Calculated properties

r2SCAN ΔSCF on r2SCAN+rVV10 geometries predicts that a surface Hf atom (bonded to 2 F and 3 O, and to 2 F of the adsorbate; 0.8 Å below the adsorbate-free surface's top heavy atom) beside reacted F2 (split into 2 × F (on Hf)) on fluorinated m-HfO2(001) with 7.6 bridging F/nm² (adsorbate coverage of 0.95 per nm²) (remark: its lab check passed, but had no case like this; one of several forms of this termination; the surface is metastable, as it has a lower form; its calibration, in a metal, may not carry over; other products may be lower; less sure for a transition metal in a compound) has a Hf 4f7/2 BE (vs. E_vac of the adsorbate-free surface, one-point calibration to experiment) of 23.34 eV.